Simulation summary

vdW-DF-cx gives Ti2Pt2GeSi (R3m) an enthalpy of formation of -0.88 eV atom⁻¹.
HSE06 gives tetragonal Sc2MgSi2 (P4/mbm) (remark: doubtful: it includes the strain energy of another functional's geometry) an enthalpy of formation of -0.73 eV atom⁻¹.
GGA-PBEsol predicts that In5N4As (I-4m2) has an enthalpy of formation of 0.07 eV atom⁻¹.
GGA-PBEsol predicts that tetragonal Mn2GeTe4 (I-42m) has an enthalpy of formation of 0.03 eV atom⁻¹.